Computed values

B2Ba2O5 (P-1) by r²SCAN → hole effective mass at 21° from the normal to the ac plane 3.0 m_0, effective mass of holes in a direction inclined at 10° to [011] 4.9 m_0, mh at 12° to [100] 24 m_0